{"formula": "Ga4In4AsP3Sb4", "sg": "P3m1", "xc": "DFT-PBE", "energy of mixing from GaInAsSb and GaInPSb in the P3m1 structure [meV/atom]": 0.274}